{"compound": "SiO2 on strained Si0.75Ge0.25(110), lattice-matched in-plane to Si", "system": "Si dangling bond (backed by three Si, a centre of the Pb family) near the interface, 0.7 Å into the Si0.75Ge0.25 from interface 2, total charge 0, reaction: Si• + HF → Si-F + H", "method": "r²SCAN", "remark": "one path at one site in one model; the released atom ends up bonded, not free; not checked against measurements", "IS energy referenced to the separated reactants, neutral dangling bond and gas-phase HF [eV]": 0.26, "energy of the transition state with respect to the neutral dangling bond plus free HF [eV]": 1.20, "FS energy referenced to the separated reactants, neutral dangling bond and gas-phase HF [eV]": -0.03}